Relaxed structures from a DFT study of a Ga vacancy near the interface of pseudomorphic Al0.5Ga0.5N on GaN(0001)

They can include metastable forms and reference structures, such as a clean host or a free molecule. Learned potentials proposed many of the starting structures, and made any amorphous part.

A periodic cell (Al40Ga119N160, net moment 3 μB), relaxed in HSE06:
319
Lattice="12.7344 0 0 0 11.0283 0 0 0 25.6158" pbc="T T T"
N 0.001 1.839 0.725
N 3.18 1.836 0.68
N 6.369 1.839 0.725
N 9.549 1.837 0.68
N 1.588 4.594 0.68
N 4.777 4.596 0.726
N 7.957 4.594 0.68
N 11.144 4.597 0.725
N 3.185 7.354 0.725
N 6.364 7.352 0.68
N 9.553 7.354 0.724
N 12.73 7.352 0.68
N 1.592 10.11 0.725
N 4.773 10.107 0.678
N 7.961 10.11 0.725
N 11.14 10.109 0.682
Ga 1.594 0.921 1.344
Ga 4.77 0.914 1.328
Ga 7.965 0.921 1.344
Ga 11.137 0.917 1.334
Ga 0.003 3.678 1.344
Ga 3.177 3.673 1.329
Ga 6.372 3.678 1.343
Ga 9.546 3.673 1.331
Ga 1.584 6.431 1.328
Ga 4.779 6.437 1.342
Ga 7.955 6.431 1.328
Ga 11.147 6.436 1.346
Ga 3.187 9.194 1.343
Ga 6.362 9.189 1.33
Ga 9.555 9.194 1.346
Ga 12.728 9.188 1.333
N 1.59 0.919 3.301
N 4.772 0.914 3.289
N 7.962 0.919 3.3
N 11.14 0.919 3.296
N -0.001 3.676 3.301
N 3.18 3.674 3.294
N 6.369 3.676 3.302
N 9.55 3.674 3.292
N 1.586 6.434 3.289
N 4.776 6.436 3.301
N 7.959 6.434 3.288
N 11.143 6.434 3.303
N 3.184 9.193 3.3
N 6.365 9.191 3.292
N 9.552 9.192 3.303
N 12.731 9.19 3.295
Ga 3.184 1.833 3.924
Ga 6.365 1.831 3.921
Ga 9.551 1.839 3.935
Ga 12.733 1.838 3.932
Ga 1.587 4.598 3.924
Ga 4.774 4.594 3.913
Ga 7.964 4.598 3.924
Ga 11.141 4.595 3.93
Ga -0.001 7.354 3.933
Ga 3.177 7.354 3.92
Ga 6.372 7.355 3.924
Ga 9.55 7.353 3.93
Ga 1.589 10.109 3.93
Ga 4.775 10.107 3.933
Ga 7.958 10.109 3.93
Ga 11.143 10.111 3.935
N 0.001 1.84 5.893
N 3.186 1.832 5.881
N 6.363 1.831 5.879
N 9.548 1.84 5.894
N 1.589 4.6 5.881
N 4.774 4.595 5.89
N 7.962 4.6 5.88
N 11.141 4.596 5.891
N 3.176 7.352 5.878
N 6.373 7.352 5.88
N 9.55 7.354 5.891
N 12.733 7.354 5.893
N 1.591 10.109 5.891
N 4.775 10.104 5.894
N 7.957 10.109 5.891
N 11.142 10.112 5.893
Ga 1.592 0.919 6.527
Ga 4.775 0.915 6.524
Ga 7.956 0.919 6.527
Ga 11.142 0.922 6.528
Ga 0 3.678 6.527
Ga 3.186 3.677 6.487
Ga 6.364 3.676 6.485
Ga 9.549 3.679 6.527
Ga 1.589 6.434 6.523
Ga 4.774 6.431 6.485
Ga 7.96 6.434 6.523
Ga 11.141 6.434 6.526
Ga 3.18 9.187 6.527
Ga 6.369 9.187 6.527
Ga 9.55 9.192 6.526
Ga 12.733 9.192 6.526
N 2.987 3.562 8.41
N 6.562 3.56 8.411
N 4.773 6.661 8.41
N 1.587 0.912 8.488
N 4.774 0.905 8.483
N 7.961 0.913 8.487
N 11.142 0.923 8.486
N 9.556 3.679 8.485
N 12.727 3.679 8.488
N 1.581 6.437 8.483
N 7.967 6.438 8.483
N 11.141 6.434 8.486
N 3.173 9.193 8.488
N 6.374 9.194 8.486
N 9.553 9.191 8.486
N 12.729 9.191 8.484
Ga 9.55 1.842 9.122
Ga 12.733 1.841 9.125
Ga 11.14 4.598 9.129
Ga 9.557 7.357 9.127
Ga 12.725 7.358 9.124
Ga 1.581 10.107 9.129
Ga 4.775 10.094 9.124
Ga 7.965 10.107 9.128
Ga 11.142 10.115 9.122
Ga 3.195 1.799 9.151
Ga 6.353 1.797 9.153
Ga 1.566 4.625 9.151
Ga 7.985 4.624 9.15
Ga 3.14 7.358 9.154
Ga 6.407 7.36 9.151
N 3.183 1.83 11.087
N 6.364 1.827 11.092
N 9.551 1.84 11.078
N 12.73 1.837 11.084
N 1.585 4.599 11.087
N 7.966 4.599 11.086
N 11.138 4.593 11.086
N -0.001 7.353 11.079
N 3.172 7.355 11.092
N 6.374 7.357 11.087
N 9.547 7.351 11.085
N 1.585 10.107 11.086
N 4.776 10.108 11.079
N 7.957 10.107 11.086
N 11.143 10.111 11.078
N 4.77 4.593 11.171
Ga 1.589 0.92 11.718
Ga 4.771 0.916 11.735
Ga 7.961 0.92 11.717
Ga 11.138 0.918 11.723
Ga -0.001 3.676 11.718
Ga 3.201 3.686 11.698
Ga 6.344 3.689 11.686
Ga 9.547 3.673 11.729
Ga 1.587 6.431 11.735
Ga 4.775 6.408 11.687
Ga 7.955 6.431 11.735
Ga 11.142 6.434 11.715
Ga 3.183 9.192 11.718
Ga 6.363 9.19 11.729
Ga 9.552 9.191 11.714
Ga 12.729 9.188 11.725
N 1.618 0.934 13.669
N 4.743 0.9 13.696
N 7.991 0.935 13.669
N 11.111 0.901 13.69
N 0.026 3.693 13.669
N 3.141 3.652 13.692
N 6.407 3.687 13.667
N 9.522 3.658 13.693
N 1.558 6.416 13.696
N 7.929 6.416 13.696
N 4.804 6.463 13.667
N 11.171 6.451 13.668
N 3.211 9.211 13.669
N 6.337 9.176 13.693
N 9.581 9.207 13.667
N 12.701 9.172 13.691
Ga 0 1.839 14.287
Al 3.179 1.84 14.271
Ga 6.37 1.843 14.284
Al 9.549 1.837 14.273
Al 1.591 4.59 14.271
Ga 4.776 4.596 14.254
Al 7.954 4.591 14.271
Ga 11.143 4.596 14.287
Ga 3.189 7.353 14.284
Al 6.361 7.352 14.271
Ga 9.552 7.353 14.288
Al 12.731 7.351 14.275
Ga 1.592 10.11 14.287
Al 4.773 10.109 14.275
Ga 7.961 10.111 14.287
Al 11.14 10.108 14.272
N 3.149 1.817 16.169
N 9.518 1.819 16.169
N 0.027 1.855 16.244
N 6.395 1.853 16.244
N 1.556 4.577 16.169
N 4.803 4.612 16.231
N 7.927 4.577 16.169
N 11.17 4.612 16.245
N 6.335 7.335 16.169
N 12.7 7.334 16.17
N 3.21 7.37 16.244
N 9.579 7.369 16.245
N 1.618 10.126 16.244
N 4.742 10.089 16.17
N 7.987 10.126 16.244
N 11.109 10.091 16.168
Al 1.596 0.922 16.806
Ga 4.765 0.914 16.809
Al 7.962 0.922 16.806
Ga 11.132 0.914 16.811
Al 0.004 3.68 16.806
Ga 3.176 3.672 16.802
Al 6.368 3.68 16.798
Ga 9.54 3.671 16.811
Ga 1.582 6.428 16.809
Al 4.779 6.433 16.798
Ga 7.948 6.428 16.809
Al 11.146 6.436 16.807
Al 3.187 9.192 16.806
Ga 6.357 9.184 16.811
Al 9.555 9.194 16.807
Ga 12.724 9.185 16.811
N 1.624 0.939 18.701
N 7.992 0.939 18.701
N 0.033 3.696 18.701
N 6.4 3.696 18.697
N 4.808 6.452 18.697
N 11.175 6.453 18.702
N 3.216 9.21 18.701
N 9.584 9.21 18.701
N 4.743 0.901 18.769
N 11.11 0.9 18.77
N 3.151 3.658 18.766
N 9.518 3.658 18.77
N 1.559 6.415 18.769
N 7.926 6.415 18.769
N 6.335 9.172 18.77
N 12.701 9.172 18.77
Ga 0.007 1.843 19.337
Al 3.177 1.836 19.334
Ga 6.374 1.844 19.334
Al 9.544 1.835 19.336
Al 1.586 4.591 19.334
Ga 4.782 4.6 19.333
Al 7.951 4.591 19.334
Ga 11.15 4.6 19.337
Al 6.36 7.348 19.334
Al 12.728 7.349 19.336
Ga 3.192 7.356 19.335
Ga 9.557 7.357 19.337
Ga 1.599 10.114 19.337
Al 4.769 10.106 19.336
Ga 7.966 10.114 19.337
Al 11.136 10.106 19.337
N 3.148 1.818 21.228
N 9.515 1.818 21.229
N 1.556 4.575 21.228
N 7.923 4.575 21.228
N 6.331 7.332 21.228
N 12.699 7.332 21.229
N 4.74 10.089 21.229
N 11.107 10.089 21.23
N 0.029 1.856 21.299
N 6.397 1.856 21.297
N 4.805 4.613 21.297
N 11.172 4.613 21.299
N 3.213 7.37 21.297
N 9.58 7.37 21.299
N 1.621 10.127 21.299
N 7.989 10.127 21.299
Al 1.596 0.922 21.865
Ga 4.765 0.914 21.863
Al 7.963 0.922 21.865
Ga 11.132 0.913 21.864
Al 0.004 3.679 21.866
Ga 3.173 3.671 21.863
Al 6.371 3.679 21.865
Ga 9.54 3.671 21.864
Ga 1.581 6.427 21.863
Al 4.78 6.436 21.865
Ga 7.948 6.427 21.863
Al 11.147 6.436 21.866
Al 3.188 9.193 21.865
Ga 6.356 9.184 21.863
Al 9.555 9.194 21.866
Ga 12.723 9.185 21.864
N 1.626 0.94 23.761
N 4.741 0.9 23.823
N 7.993 0.94 23.761
N 11.108 0.899 23.824
N 0.034 3.697 23.761
N 3.149 3.657 23.823
N 6.402 3.697 23.761
N 9.516 3.657 23.823
N 1.557 6.414 23.823
N 7.925 6.414 23.823
N 4.81 6.454 23.761
N 11.177 6.454 23.761
N 3.218 9.211 23.761
N 6.333 9.171 23.823
N 9.585 9.211 23.762
N 12.699 9.171 23.824
Ga 0.004 1.841 24.388
Al 3.179 1.836 24.396
Ga 6.372 1.841 24.387
Al 9.547 1.836 24.396
Al 1.587 4.593 24.396
Ga 4.78 4.598 24.387
Al 7.955 4.593 24.396
Ga 11.147 4.599 24.387
Ga 3.188 7.356 24.387
Al 6.363 7.351 24.396
Ga 9.556 7.356 24.387
Al 12.73 7.351 24.396
Ga 1.596 10.112 24.387
Al 4.771 10.107 24.395
Ga 7.964 10.112 24.387
Al 11.138 10.108 24.398

A periodic cell (Al40Ga119N160, net moment 1 μB), relaxed in HSE06:
319
Lattice="12.7344 0 0 0 11.0283 0 0 0 25.6158" pbc="T T T"
N 0 1.839 0.724
N 3.18 1.836 0.68
N 6.369 1.839 0.722
N 9.548 1.837 0.68
N 1.588 4.593 0.68
N 4.777 4.596 0.723
N 7.957 4.594 0.678
N 11.143 4.596 0.724
N 3.185 7.354 0.724
N 6.365 7.351 0.679
N 9.553 7.354 0.724
N 12.73 7.352 0.679
N 1.592 10.11 0.724
N 4.773 10.108 0.678
N 7.961 10.111 0.724
N 11.139 10.109 0.681
Ga 1.595 0.922 1.345
Ga 4.771 0.916 1.331
Ga 7.963 0.923 1.349
Ga 11.135 0.917 1.336
Ga 0.002 3.679 1.346
Ga 3.178 3.673 1.331
Ga 6.373 3.678 1.345
Ga 9.544 3.673 1.335
Ga 1.585 6.431 1.329
Ga 4.78 6.436 1.344
Ga 7.954 6.429 1.331
Ga 11.146 6.436 1.347
Ga 3.188 9.195 1.345
Ga 6.362 9.189 1.332
Ga 9.554 9.193 1.348
Ga 12.728 9.188 1.334
N 1.59 0.919 3.3
N 4.774 0.916 3.289
N 7.96 0.922 3.302
N 11.138 0.919 3.296
N 3.18 3.674 3.292
N 6.369 3.676 3.296
N 9.546 3.675 3.293
N 12.732 3.677 3.3
N 1.586 6.434 3.288
N 4.777 6.435 3.3
N 7.959 6.431 3.289
N 11.143 6.434 3.302
N 3.184 9.194 3.299
N 6.366 9.192 3.291
N 9.551 9.192 3.303
N 12.73 9.19 3.295
Ga 3.185 1.833 3.923
Ga 6.365 1.84 3.936
Ga 9.548 1.84 3.938
Ga 12.731 1.838 3.931
Ga 1.588 4.597 3.922
Ga 4.779 4.591 3.921
Ga 7.956 4.595 3.939
Ga 11.137 4.594 3.931
Ga 3.179 7.354 3.919
Ga 6.373 7.355 3.923
Ga 9.548 7.352 3.93
Ga 12.732 7.353 3.932
Ga 1.589 10.109 3.929
Ga 4.777 10.11 3.933
Ga 7.957 10.112 3.932
Ga 11.141 10.111 3.935
N 0 1.839 5.892
N 3.186 1.831 5.879
N 6.361 1.839 5.885
N 9.548 1.84 5.894
N 1.587 4.599 5.879
N 4.776 4.593 5.883
N 7.954 4.598 5.886
N 11.139 4.595 5.89
N -0.001 7.353 5.892
N 3.176 7.353 5.877
N 6.374 7.353 5.877
N 9.551 7.354 5.89
N 1.591 10.109 5.89
N 4.776 10.104 5.892
N 7.958 10.111 5.891
N 11.142 10.112 5.893
Ga 1.593 0.92 6.521
Ga 4.781 0.919 6.522
Ga 7.95 0.925 6.532
Ga 11.138 0.923 6.525
Ga 3.193 3.678 6.476
Ga 9.539 3.68 6.532
Ga 12.732 3.678 6.521
Ga 1.591 6.433 6.515
Ga 4.778 6.423 6.474
Ga 7.96 6.427 6.522
Ga 11.139 6.432 6.521
Ga 3.183 9.188 6.52
Ga 6.37 9.187 6.521
Ga 9.548 9.191 6.524
Ga 12.732 9.192 6.521
Ga 6.361 3.677 6.588
N 2.978 3.558 8.4
N 4.773 6.67 8.401
N 1.587 0.912 8.485
N 4.782 0.905 8.483
N 7.962 0.906 8.489
N 11.143 0.921 8.485
N 6.413 3.646 8.476
N 9.561 3.681 8.487
N 12.729 3.678 8.486
N 1.582 6.439 8.482
N 7.972 6.43 8.482
N 11.145 6.432 8.484
N 3.179 9.195 8.486
N 6.377 9.19 8.483
N 9.556 9.185 8.486
N 12.731 9.191 8.482
Ga 3.204 1.792 9.13
Ga 9.543 1.845 9.108
Ga 12.731 1.839 9.116
Ga 6.361 1.88 9.105
Ga 1.558 4.626 9.137
Ga 7.915 4.577 9.103
Ga 11.13 4.595 9.118
Ga 9.554 7.346 9.117
Ga 3.138 7.366 9.139
Ga 6.419 7.356 9.13
Ga 12.722 7.359 9.116
Ga 1.582 10.107 9.118
Ga 4.786 10.103 9.114
Ga 7.967 10.113 9.117
Ga 11.14 10.114 9.114
N 3.186 1.827 11.078
N 6.368 1.823 11.082
N 9.555 1.839 11.073
N 12.733 1.837 11.08
N 1.587 4.6 11.082
N 7.971 4.598 11.077
N 11.143 4.596 11.082
N 9.55 7.348 11.082
N 0.003 7.352 11.076
N 3.172 7.354 11.086
N 6.378 7.355 11.078
N 1.586 10.105 11.08
N 4.778 10.106 11.076
N 7.962 10.102 11.081
N 11.146 10.109 11.075
N 4.769 4.594 11.357
Ga 1.586 0.913 11.709
Ga 4.782 0.914 11.722
Ga 7.966 0.914 11.701
Ga 11.138 0.917 11.715
Ga 3.133 3.642 11.731
Ga 6.417 3.647 11.698
Ga 9.553 3.673 11.713
Ga 12.725 3.674 11.711
Ga 1.583 6.434 11.733
Ga 7.964 6.424 11.723
Ga 11.143 6.433 11.709
Ga 4.779 6.489 11.716
Ga 3.183 9.201 11.711
Ga 6.372 9.195 11.72
Ga 9.555 9.188 11.707
Ga 12.728 9.188 11.72
N 1.621 0.934 13.663
N 4.745 0.898 13.689
N 7.992 0.934 13.661
N 11.113 0.9 13.685
N 0.03 3.692 13.664
N 3.143 3.651 13.698
N 6.405 3.687 13.668
N 9.523 3.657 13.686
N 1.56 6.415 13.694
N 7.93 6.415 13.69
N 11.174 6.45 13.664
N 4.805 6.46 13.672
N 3.213 9.208 13.664
N 6.338 9.172 13.687
N 9.583 9.206 13.663
N 12.704 9.171 13.687
Ga 0.001 1.837 14.282
Al 3.182 1.828 14.275
Ga 6.373 1.833 14.282
Al 9.55 1.836 14.266
Al 1.584 4.594 14.277
Ga 4.78 4.593 14.275
Al 7.963 4.593 14.269
Ga 11.143 4.595 14.283
Ga 3.182 7.357 14.29
Al 6.372 7.354 14.274
Ga 9.555 7.353 14.283
Al 12.73 7.351 14.272
Ga 1.592 10.109 14.284
Al 4.775 10.106 14.27
Ga 7.965 10.11 14.281
Al 11.141 10.108 14.268
N 3.151 1.816 16.168
N 9.519 1.818 16.163
N 0.029 1.854 16.239
N 6.396 1.852 16.24
N 1.558 4.576 16.169
N 4.804 4.611 16.234
N 7.928 4.575 16.165
N 11.172 4.611 16.24
N 6.336 7.333 16.167
N 12.702 7.333 16.166
N 3.211 7.368 16.243
N 9.58 7.368 16.24
N 1.62 10.125 16.241
N 4.743 10.088 16.165
N 7.988 10.124 16.239
N 11.111 10.09 16.164
Al 1.596 0.921 16.806
Ga 4.767 0.912 16.81
Al 7.965 0.921 16.803
Ga 11.133 0.913 16.808
Al 0.004 3.677 16.806
Ga 3.175 3.67 16.808
Al 6.373 3.678 16.801
Ga 9.542 3.669 16.808
Ga 1.581 6.427 16.812
Al 4.781 6.435 16.803
Ga 7.951 6.426 16.809
Al 11.147 6.435 16.805
Al 3.189 9.193 16.806
Ga 6.359 9.185 16.81
Al 9.556 9.192 16.804
Ga 12.724 9.184 16.81
N 1.625 0.938 18.699
N 7.993 0.938 18.697
N 0.034 3.695 18.699
N 6.401 3.695 18.695
N 4.809 6.452 18.697
N 11.177 6.452 18.698
N 3.217 9.209 18.699
N 9.585 9.209 18.697
N 4.744 0.9 18.767
N 11.111 0.9 18.766
N 3.152 3.657 18.766
N 9.519 3.657 18.766
N 1.56 6.414 18.768
N 7.928 6.414 18.767
N 6.336 9.171 18.767
N 12.703 9.171 18.767
Ga 0.007 1.842 19.337
Al 3.178 1.834 19.335
Ga 6.376 1.842 19.335
Al 9.545 1.834 19.335
Al 1.586 4.591 19.336
Ga 4.784 4.599 19.336
Al 7.953 4.591 19.335
Ga 11.15 4.599 19.337
Al 6.361 7.348 19.335
Al 12.728 7.348 19.337
Ga 3.192 7.356 19.337
Ga 9.559 7.356 19.337
Ga 1.6 10.113 19.338
Al 4.77 10.105 19.336
Ga 7.968 10.114 19.336
Al 11.136 10.105 19.336
N 3.148 1.817 21.227
N 9.516 1.817 21.226
N 1.556 4.574 21.227
N 7.924 4.574 21.226
N 6.332 7.331 21.226
N 12.699 7.332 21.228
N 4.74 10.088 21.227
N 11.107 10.089 21.227
N 0.03 1.855 21.297
N 6.397 1.855 21.295
N 4.806 4.612 21.296
N 11.173 4.612 21.296
N 3.214 7.369 21.297
N 9.581 7.37 21.296
N 1.622 10.126 21.297
N 7.989 10.126 21.296
Al 1.597 0.922 21.867
Ga 4.765 0.913 21.864
Al 7.964 0.922 21.866
Ga 11.132 0.913 21.865
Al 0.005 3.679 21.866
Ga 3.173 3.67 21.865
Al 6.372 3.679 21.866
Ga 9.54 3.67 21.865
Ga 1.581 6.427 21.865
Al 4.781 6.436 21.866
Ga 7.949 6.427 21.864
Al 11.147 6.436 21.866
Al 3.188 9.193 21.866
Ga 6.357 9.184 21.865
Al 9.556 9.193 21.866
Ga 12.723 9.184 21.866
N 1.626 0.939 23.76
N 4.741 0.899 23.821
N 7.994 0.939 23.759
N 11.108 0.899 23.822
N 0.034 3.696 23.76
N 3.149 3.656 23.822
N 6.402 3.696 23.759
N 9.517 3.656 23.821
N 1.557 6.413 23.823
N 7.925 6.413 23.821
N 4.81 6.453 23.76
N 11.177 6.453 23.76
N 3.218 9.21 23.76
N 6.333 9.171 23.822
N 9.586 9.211 23.76
N 12.7 9.171 23.822
Ga 0.004 1.841 24.389
Al 3.179 1.836 24.398
Ga 6.373 1.841 24.388
Al 9.546 1.836 24.398
Al 1.587 4.593 24.397
Ga 4.781 4.598 24.388
Al 7.955 4.593 24.397
Ga 11.147 4.598 24.389
Ga 3.189 7.355 24.389
Al 6.364 7.35 24.397
Ga 9.556 7.356 24.389
Al 12.729 7.35 24.398
Ga 1.596 10.112 24.389
Al 4.772 10.107 24.396
Ga 7.964 10.113 24.389
Al 11.138 10.107 24.399

A periodic cell (Al40Ga119N160, charge -1, net moment 2 μB), relaxed in HSE06:
319
Lattice="12.7344 0 0 0 11.0283 0 0 0 25.6158" pbc="T T T"
N -0.001 1.838 0.721
N 3.178 1.835 0.674
N 6.368 1.838 0.721
N 9.548 1.836 0.678
N 1.586 4.593 0.674
N 4.775 4.595 0.719
N 7.956 4.593 0.677
N 11.142 4.596 0.722
N 3.183 7.353 0.72
N 6.363 7.351 0.676
N 9.552 7.354 0.722
N 12.729 7.351 0.677
N 1.591 10.11 0.721
N 4.771 10.106 0.674
N 7.96 10.109 0.722
N 11.138 10.108 0.68
Ga 1.593 0.921 1.348
Ga 4.767 0.914 1.33
Ga 7.963 0.921 1.347
Ga 11.136 0.916 1.338
Ga 0.002 3.678 1.348
Ga 3.175 3.671 1.33
Ga 6.37 3.678 1.345
Ga 9.545 3.672 1.334
Ga 1.583 6.429 1.33
Ga 4.777 6.435 1.344
Ga 7.953 6.43 1.33
Ga 11.146 6.435 1.349
Ga 3.186 9.194 1.346
Ga 6.359 9.188 1.333
Ga 12.727 9.187 1.337
Ga 9.554 9.193 1.35
N 1.588 0.918 3.297
N 4.77 0.913 3.284
N 7.961 0.917 3.299
N 11.138 0.918 3.296
N 3.176 3.672 3.283
N 6.366 3.675 3.297
N 9.548 3.673 3.291
N 12.732 3.675 3.297
N 1.583 6.432 3.283
N 4.773 6.434 3.296
N 7.957 6.433 3.287
N 11.141 6.433 3.302
N 3.181 9.193 3.297
N 6.362 9.19 3.29
N 9.55 9.191 3.304
N 12.729 9.188 3.294
Ga -0.001 1.838 3.94
Ga 3.181 1.836 3.936
Ga 6.361 1.83 3.924
Ga 9.549 1.838 3.941
Ga 1.589 4.595 3.936
Ga 4.765 4.59 3.924
Ga 7.96 4.596 3.928
Ga 11.141 4.592 3.938
Ga 3.173 7.352 3.924
Ga 6.367 7.353 3.928
Ga 9.548 7.35 3.935
Ga 12.733 7.351 3.939
Ga 1.588 10.11 3.938
Ga 4.772 10.108 3.939
Ga 7.955 10.107 3.936
Ga 11.142 10.11 3.941
N -0.001 1.839 5.893
N 3.185 1.827 5.873
N 6.36 1.828 5.875
N 9.545 1.839 5.896
N 1.584 4.601 5.872
N 4.766 4.589 5.878
N 7.958 4.598 5.879
N 11.138 4.593 5.891
N 3.172 7.35 5.874
N 6.369 7.35 5.879
N 9.546 7.352 5.893
N 12.729 7.353 5.893
N 1.587 10.107 5.891
N 4.772 10.101 5.894
N 7.954 10.107 5.893
N 11.139 10.111 5.896
Ga 1.598 0.923 6.542
Ga 4.765 0.917 6.53
Ga 7.95 0.92 6.532
Ga 11.143 0.923 6.534
Ga 0.007 3.68 6.542
Ga 6.348 3.676 6.483
Ga 9.545 3.679 6.533
Ga 1.588 6.424 6.53
Ga 4.766 6.416 6.482
Ga 7.954 6.431 6.527
Ga 11.14 6.43 6.531
Ga 3.176 9.182 6.532
Ga 6.362 9.184 6.533
Ga 9.547 9.191 6.531
Ga 12.733 9.189 6.534
Ga 3.17 3.667 6.575
N 3.088 3.618 8.432
N 6.575 3.554 8.4
N 4.774 6.678 8.399
N 1.581 0.895 8.493
N 4.766 0.904 8.484
N 7.956 0.913 8.491
N 11.137 0.92 8.489
N 9.548 3.68 8.489
N 12.711 3.681 8.492
N 1.577 6.429 8.483
N 7.962 6.438 8.487
N 11.134 6.432 8.489
N 3.171 9.185 8.491
N 6.37 9.195 8.49
N 9.549 9.19 8.49
N 12.725 9.181 8.489
Ga 0.008 1.844 9.117
Ga 9.547 1.841 9.123
Ga 3.186 1.888 9.113
Ga 1.641 4.571 9.113
Ga 11.145 4.593 9.13
Ga 12.73 7.343 9.124
Ga 9.555 7.355 9.129
Ga 1.58 10.109 9.128
Ga 4.763 10.104 9.124
Ga 7.96 10.109 9.13
Ga 11.144 10.113 9.122
Ga 6.337 1.799 9.153
Ga 7.98 4.624 9.158
Ga 3.134 7.345 9.154
Ga 6.402 7.363 9.158
N 3.183 1.835 11.08
N 6.365 1.831 11.095
N 9.552 1.84 11.081
N 12.73 1.836 11.083
N 1.59 4.596 11.08
N 7.97 4.6 11.094
N 11.138 4.594 11.091
N -0.001 7.352 11.082
N 3.175 7.354 11.095
N 6.376 7.362 11.094
N 9.547 7.351 11.089
N 1.585 10.105 11.09
N 4.775 10.11 11.083
N 7.957 10.109 11.089
N 11.143 10.11 11.081
N 4.79 4.604 11.234
Ga 1.599 0.927 11.704
Ga 4.762 0.925 11.723
Ga 7.958 0.924 11.715
Ga 11.143 0.92 11.718
Ga 0.013 3.679 11.704
Ga 3.222 3.698 11.678
Ga 6.338 3.697 11.702
Ga 9.549 3.675 11.729
Ga 1.591 6.419 11.723
Ga 4.778 6.399 11.702
Ga 7.953 6.431 11.737
Ga 11.145 6.432 11.713
Ga 3.183 9.189 11.714
Ga 6.361 9.193 11.728
Ga 9.552 9.192 11.713
Ga 12.732 9.186 11.721
N 1.618 0.935 13.667
N 4.745 0.901 13.696
N 7.994 0.934 13.671
N 11.112 0.901 13.691
N 3.137 3.65 13.703
N 0.027 3.694 13.667
N 6.422 3.681 13.692
N 9.526 3.658 13.697
N 1.559 6.417 13.696
N 7.93 6.417 13.703
N 4.806 6.479 13.692
N 11.172 6.452 13.671
N 3.211 9.213 13.672
N 6.34 9.179 13.697
N 9.582 9.207 13.67
N 12.702 9.172 13.693
Ga 4.777 4.596 14.229
Ga 0.004 1.841 14.277
Al 3.179 1.845 14.264
Ga 6.371 1.841 14.284
Al 9.55 1.838 14.27
Al 1.596 4.589 14.265
Al 7.959 4.59 14.276
Ga 11.148 4.596 14.282
Al 0.001 7.35 14.269
Ga 3.188 7.356 14.283
Al 6.362 7.356 14.276
Ga 9.554 7.353 14.285
Ga 1.593 10.114 14.279
Al 4.772 10.112 14.27
Ga 7.962 10.113 14.284
Al 11.142 10.109 14.268
N 3.15 1.815 16.17
N 6.397 1.85 16.249
N 9.519 1.82 16.17
N 0.028 1.855 16.242
N 1.556 4.579 16.17
N 4.805 4.613 16.228
N 7.933 4.58 16.177
N 11.172 4.613 16.245
N 6.341 7.338 16.177
N 12.7 7.335 16.169
N 3.208 7.372 16.249
N 9.582 7.371 16.246
N 1.618 10.127 16.244
N 4.743 10.089 16.171
N 7.99 10.127 16.246
N 11.11 10.092 16.168
Al 1.597 0.923 16.8
Ga 4.765 0.914 16.805
Al 7.964 0.923 16.804
Ga 11.134 0.915 16.805
Al 0.006 3.68 16.801
Ga 3.18 3.674 16.79
Al 6.368 3.682 16.789
Ga 9.543 3.672 16.808
Ga 1.582 6.428 16.804
Al 4.78 6.432 16.789
Ga 7.952 6.43 16.809
Al 11.148 6.437 16.803
Al 3.187 9.193 16.802
Ga 6.358 9.187 16.808
Al 9.556 9.194 16.803
Ga 12.725 9.185 16.805
N 1.624 0.939 18.699
N 7.994 0.939 18.701
N 0.033 3.695 18.699
N 6.401 3.696 18.694
N 4.809 6.453 18.693
N 11.176 6.453 18.7
N 3.217 9.212 18.7
N 9.585 9.21 18.701
N 4.743 0.901 18.769
N 11.111 0.901 18.768
N 3.152 3.658 18.762
N 9.52 3.657 18.771
N 1.558 6.416 18.769
N 7.928 6.416 18.771
N 6.335 9.174 18.771
N 12.702 9.172 18.768
Ga 0.008 1.843 19.332
Al 3.177 1.837 19.328
Ga 6.374 1.845 19.329
Al 9.545 1.835 19.334
Al 1.587 4.591 19.328
Ga 4.782 4.6 19.325
Al 7.952 4.591 19.33
Ga 11.151 4.6 19.333
Al 6.36 7.349 19.33
Al 12.729 7.349 19.333
Ga 3.192 7.356 19.328
Ga 9.559 7.357 19.334
Ga 1.599 10.115 19.332
Al 4.769 10.107 19.333
Ga 7.967 10.115 19.334
Al 11.137 10.106 19.333
N 3.147 1.818 21.224
N 9.515 1.818 21.227
N 1.556 4.575 21.224
N 7.923 4.575 21.225
N 6.331 7.332 21.225
N 12.698 7.332 21.227
N 4.739 10.089 21.227
N 11.107 10.089 21.227
N 0.029 1.856 21.296
N 6.397 1.856 21.294
N 4.805 4.613 21.292
N 11.172 4.613 21.296
N 3.213 7.37 21.294
N 9.581 7.37 21.297
N 1.621 10.127 21.296
N 7.989 10.127 21.297
Al 1.596 0.922 21.862
Ga 4.764 0.914 21.859
Al 7.963 0.922 21.863
Ga 11.132 0.913 21.863
Al 0.004 3.679 21.862
Ga 3.173 3.671 21.858
Al 6.371 3.679 21.861
Ga 9.54 3.671 21.861
Ga 1.581 6.427 21.859
Al 4.779 6.436 21.86
Ga 7.948 6.427 21.86
Al 11.147 6.436 21.864
Al 3.187 9.193 21.861
Ga 6.356 9.184 21.86
Al 9.555 9.194 21.864
Ga 12.723 9.185 21.862
N 1.625 0.939 23.757
N 4.74 0.899 23.818
N 7.993 0.939 23.758
N 11.107 0.899 23.821
N 0.033 3.696 23.757
N 3.148 3.656 23.818
N 6.401 3.696 23.757
N 9.516 3.656 23.82
N 1.556 6.414 23.819
N 7.924 6.413 23.82
N 4.809 6.453 23.756
N 11.176 6.453 23.758
N 3.217 9.21 23.756
N 6.332 9.17 23.819
N 9.585 9.211 23.759
N 12.698 9.171 23.821
Ga 0.004 1.841 24.388
Al 3.178 1.836 24.394
Ga 6.371 1.841 24.386
Al 9.546 1.836 24.396
Al 1.586 4.593 24.394
Ga 4.779 4.598 24.385
Al 7.954 4.592 24.395
Ga 11.147 4.598 24.387
Al 6.362 7.35 24.395
Ga 3.187 7.355 24.386
Ga 9.555 7.355 24.388
Al 12.729 7.35 24.396
Ga 1.595 10.112 24.387
Al 4.77 10.107 24.393
Ga 7.963 10.112 24.388
Al 11.138 10.107 24.398
